elementary step *Al(N(CH₃)₃) → *Al + *N(CH₃)₃ on the Al termination of NiAl(100); rev-vdW-DF2 (remark: this method puts whole depositions too far uphill); ΔE of reaction with adsorbates at infinite separation 0.01 eV
reaction Hf(N(CH3)2)3(Cp)* + H* → Hf(N(CH3)2)2(Cp)* + HN(CH3)2* on Si-terminated HfSi(210) (axes b < c < a); optB88-vdW//rev-vdW-DF2 (remark: this method puts whole depositions too far uphill); ΔE of reaction with adsorbates at infinite separation -1.83 eV
AlH(N(CH₃)₂)* → AlH* + N(CH₃)₂* on the Al-terminated Ni₂Al₃(101̄1) surface; rev-vdW-DF2 (remark: this method puts whole depositions too far uphill); ΔE of reaction with adsorbates at infinite separation -0.21 eV
elementary step SiH₂Cl₂* → SiHCl₂* + H* on RuSi(110) (CsCl structure, Ru/Si termination) precovered with 14.4 Si nm⁻², slab cell with a surface area of 0.97 nm²; r2SCAN+rVV10//rev-vdW-DF2 (remark: not checked against measurements; the surface itself rearranges); ΔE of reaction with adsorbates at infinite separation -0.37 eV
Si(110) with a single fluorine atom chemisorbed on each first-layer silicon atom, etch step (*Si)SiF3 + H2O(g) → *SiH + SiF3(OH)(g) (H2O breaking the last Si-Si back bond; once the site has reacted with 2 F2), A_cell = 1.25 nm²; HSE06-D3(BJ)//r2SCAN+rVV10 with a ωB97M-V cluster correction (remark: not checked against measurements; may include the relief of strain in an etched pit); ΔE_rxn with reactants and products at infinite separation -2.25 eV; energy of the adsorbed products relative to the separated reactants -2.63 eV; desorption energy of the gas-phase product 0.39 eV
surface step CCCH₂CHC(O)O* + O* → CCCH₂CC(O)O* + OH* on the (100) face of iridium; RPBE//rev-vdW-DF2 (remark: not checked against measurements); ΔE of reaction with adsorbates at infinite separation -0.42 eV
GeS₂ (amorphous), reaction Ge-S + HCl → Ge-Cl + H-S of one molecule with one Ge-S bond, scissile bond of 2.14 Å chosen to give a low-energy product, attacked Ge center 3-fold coordinated by S, departing S 2-fold by Ge with a bond angle of 104°; rev-vdW-DF2 on r2SCAN+rVV10 geometries (remark: the same calculation in r2SCAN+rVV10 missed its lab check on reaction energies; a learned potential made the glass; the molecule splits at another bond first; the attacked bond doesn't fully break); energy of reaction from the separated gas molecule and glass, negative when energetically favored -0.75 eV
reaction N2* → 2 N* on Sc/Si-terminated ScSi(010) (axes c < a < b); RPBE//rev-vdW-DF2 (remark: not checked against measurements); ΔE of reaction with adsorbates at infinite separation -0.78 eV
the reaction Pt(CH3)(CO)2* → Pt(CH3)(CO)* + CO* on Pt(111); r2SCAN+rVV10//rev-vdW-DF2 (remark: this method puts whole depositions too far uphill; a ligand is bound by another atom than usual); ΔE of reaction with adsorbates at infinite separation -0.32 eV
SiOₓ glass (x = 1.75, simulated as Si₄₀O₇₀), reaction Si-Si + NH3 → Si-NH2 + H-Si of one molecule with one Si-Si bond, 3-bond average, typical sites; r2SCAN on r2SCAN+rVV10 geometries (remark: the same calculation in r2SCAN+rVV10 missed its lab check on reaction energies; the glass is a bond-switching model; many such bonds gave no path); energy of reaction from the separated gas molecule and glass, negative when energetically favored 0.44 eV
reaction CH₂CHCH₂* → CH₂CHCH* + H* on Si-terminated MnP-type RhSi(011) (axes b < a < c) precovered with 10.1 Si per nm², slab cell with a surface area of 1.58 nm²; optB88-vdW//rev-vdW-DF2 (remark: not checked against measurements; the surface itself rearranges; an adsorbed state may be short-lived; the search may have missed a lower arrangement of the layer); ΔE of reaction with adsorbates at infinite separation -0.40 eV
CH₃C(CH₂)NCHCH* → CH₂C(CH₂)NCHCH* + H* on the Ni/Si-terminated NiSi(010) surface (lattice parameters b < a < c); rev-vdW-DF2 (remark: not checked against measurements); ΔE of reaction with adsorbates at infinite separation -0.12 eV
α-cristobalite SiO₂(101) surface with 4.9 single silanol groups/nm², reaction O-SiH2I* + O → O-SiHI* + OH (hydrogen abstraction by a radical; following O-H* + SiH2I2 → O-SiH2I* + HI; the grafted Si is bonded to one O of the surface), A_cell = 1.63 nm²; r2SCAN+rVV10 (remark: not checked against measurements; a structure isn't fully relaxed); ΔE (separated reactants → adsorbed products, before desorption) -1.18 eV; desorption energy E_des of the gaseous product 0.44 eV
fluorinated bixbyite In₂O₃(111) (F: 10.1 nm⁻²), etch step *InF4 + HCl(g) → *InF4-Cl + H (on 1 F) (HCl splitting its H-Cl bond), A_cell = 1.78 nm²; HSE06-D3(BJ)//r2SCAN+rVV10 (remark: not checked against measurements; other bonds change too; the product isn't quite the equation's; the surface has many forms, and lower ones may exist); reaction energy from separated reactants to product -0.78 eV
surface reaction MoI₃(a) → MoI₂(a) + I(a) on the Si termination of hexagonal MoSi₂(101̄1); rev-vdW-DF2 (remark: this method puts whole depositions too far uphill; the surface itself rearranges); ΔE of reaction with adsorbates at infinite separation -0.41 eV
otherwise H-covered Si(001)-2×1, reaction Ge2H5* + H* → GeH2* + GeH4(g) (elimination from an adsorbed fragment; the group's GeH3 leaves with the other site's H, and its Ge atom bonds to that site) at the two atoms of one dimer (Ge-Ge2H5 and Ge-H), 2.36 nm² cell; HSE06-D3(BJ)//r2SCAN+rVV10 with a CCSD(T) cluster correction (remark: not checked against measurements; other bonds change too); energy of the separated products relative to the initial state 1.68 eV; energy change to the adsorbed products, before desorption 1.39 eV; desorption energy E_des of the gaseous product 0.30 eV
β-Si3N4(10-10) with 4.5 NH2 and 4.5 NH per nm², etch step (*N)2SiF2 + HF(g) + HF(g) → (*N)SiF3 + *NH + HF(g) (HF breaking the Si-N back bond, with a second HF as the proton's relay; once the site has reacted with 1 HF), 1.32 nm² cell; rev-vdW-DF2//r2SCAN+rVV10 (remark: not checked against measurements; other bonds change too); ΔE on going from isolated reactants to isolated products at the preferred site among those tested -1.06 eV
Zr(CH₃)₂* + H* ⟶ Zr(CH₃)* + CH₄* on the Al-terminated (110) slab of ZrAl₃ in the D0₂₃ structure; r2SCAN+rVV10//rev-vdW-DF2 (remark: this method puts whole depositions too far uphill); ΔE of reaction with adsorbates at infinite separation 0.48 eV
the reaction Si3H8* → SiH3SiHSiH3* + H* on Si-terminated PtSi(011) (axes b < a < c) precovered with 15.8 Si per nm², 1.58 nm² cell; optB88-vdW//rev-vdW-DF2 (remark: not checked against measurements; the surface itself rearranges; the layer rearranges into a lower form than its reference; an adsorbed state may be short-lived; the search may have missed a lower arrangement of the layer); ΔE of reaction with adsorbates at infinite separation -1.59 eV
SiHN(CH₃)₂(ads) → SiN(CH₃)₂(ads) + H(ads) on Ti₅Si₃(0001) with mixed Si/Ti termination; rev-vdW-DF2 (remark: not checked against measurements; the program warned about an electronic state); ΔE of reaction with adsorbates at infinite separation -0.63 eV
a-SiC:H with 42 at.% H (modeled as Si₄₀C₄₄H₆₀), reaction Si-C + H2S → Si-SH + H-C of one molecule with one Si-C bond, at one typical 1.9 Å bond of the attacked SiC4 unit, leaving-group C attached to 2 H and 2 Si, its other bonds at 106°, 108° and 109° to this one; r2SCAN on r2SCAN+rVV10 geometries (remark: the same calculation in r2SCAN+rVV10 missed its lab check on reaction energies; the glass is a bond-switching model); energy of reaction from the separated gas molecule and glass, negative when energetically favored 2.64 eV
reaction Al(hfac)* → Al* + hfac* on Rh(100), hfac: hexafluoroacetylacetonate; rev-vdW-DF2 (remark: this method puts whole depositions too far uphill); ΔE of reaction with adsorbates at infinite separation 0.38 eV
amorphous ZrSiO4, reaction Si-O + H2 → Si-H + H-O of one molecule with one Si-O bond, at one 1.67 Å bond picked as typical, with the attacked Si bonded to 4 O, and the leaving O to 1 Si and 2 Zr at angles of 126° and 129° to the bond; r2SCAN+rVV10 (remark: this method missed its lab check on reaction energies; a learned potential made the glass; the search is unsure in glasses with a metal); energy of reaction from the separated gas molecule and glass, negative when energetically favored 1.99 eV
the reaction Hf(cyclo[CCHCHCHCH])(NH)* → Hf(cyclo[CCHCHCHCH])* + NH* on Hf/N-terminated HfN(100); r2SCAN+rVV10//rev-vdW-DF2 (remark: this method puts whole depositions too far uphill); ΔE of reaction with adsorbates at infinite separation 1.96 eV
the reaction hfac* → CF3CCHC(CF3)O* + O* on Al/Cu-terminated θ-CuAl2(101), hfac: hexafluoroacetylacetonate; optB88-vdW//rev-vdW-DF2 (remark: not checked against measurements; the surface itself rearranges); ΔE of reaction with adsorbates at infinite separation -1.56 eV
otherwise bare InN(101̄0), reaction OH* + H* → O* + H2(g) (elimination from an adsorbed fragment; the group's H leaves with the other site's H) at two bonded surface atoms (In-OH and N-H), in-plane supercell area 1.61 nm²; HSE06-D3(BJ)//r2SCAN+rVV10 (remark: not checked against measurements; the surface rearranged as it relaxed); reaction energy to separated products at the most favourable site found 4.55 eV
dissociation of adsorbed CH₃OH to adsorbed CH₃ and OH on the Ru(101̄5) surface with C₂H₅ preadsorbed at a coverage of 5.9 nm⁻², slab cell with a surface area of 1.35 nm²; optB88-vdW//rev-vdW-DF2 (remark: not checked against measurements; the layer rearranges into a higher form than its reference, and a lower one may exist; the layer rearranges into a lower form than its reference; the layer has a lower arrangement that the search missed; the search may have missed a lower arrangement of the layer); ΔE of reaction with adsorbates at infinite separation -0.42 eV
the reaction Ti(N(CH3)2)3(Cp)* → Ti(cyclo[CCHCHCHCH])(N(CH3)2)3* + H* on Si/Ti-terminated C54-TiSi2(131) (axes a < b < c); RPBE//rev-vdW-DF2 (remark: this method puts whole depositions too far uphill; an adsorbate's ring lies on the surface, and has nearly left its metal); ΔE of reaction with adsorbates at infinite separation -0.16 eV
β2(2×4) GaAs (001) slab with an otherwise bare surface, reaction C(CH3)3* → H* + CH2C(CH3)2(g) (β-hydride elimination; the group's β H atom goes to the Ga atom that bore the alkyl) at a threefold atom at the trench's edge and the dimer atom that it bears (Ga-C(CH3)3 and bare As), in-plane supercell area 2.55 nm²; RPBE//r2SCAN+rVV10 (remark: not checked against measurements); E_rxn to fully separated products 0.42 eV; ΔEr to the adsorbed product state, prior to desorption 0.69 eV; E_des of the gaseous product -0.27 eV
surface step RuF₂* + H* → RuF* + HF* on the Al/Ru-terminated (110) face of RuAl; rev-vdW-DF2 (remark: this method puts whole depositions too far uphill); ΔE of reaction with adsorbates at infinite separation 1.12 eV
SiH₂Cl₂* → SiHCl₂* + H* elementary reaction on Si-terminated IrSi ((011) facet, axes b < a < c) with an Si precoverage of 7.6 per nm², slab cell with a surface area of 1.57 nm²; optB88-vdW//rev-vdW-DF2 (remark: not checked against measurements; a pose with a barely broken bond is lower; an adsorbed state may be short-lived); ΔE of reaction with adsorbates at infinite separation -0.99 eV
W(110) clean surface, reaction SiH2Cl* → SiH2* + Cl* (further dissociation; following SiH2Cl2 → SiH2Cl* + Cl*; the grafted Si is bonded to three W of the surface), in-plane supercell area 1.13 nm²; rev-vdW-DF2//r2SCAN+rVV10 (remark: not checked against measurements); energy of the products relative to the reactants -0.82 eV